O at the Σ7 (21-30)[0001] symmetric tilt grain boundary in hcp Ru, 1.64 solute atoms per nm² by DFT (PBEsol) (remark: the same calculation in r2SCAN missed its lab check) -> impurity segregation energy at its preferred segregation site, relative to its preferred site in bulk ruthenium (negative if bound) -2.14 eV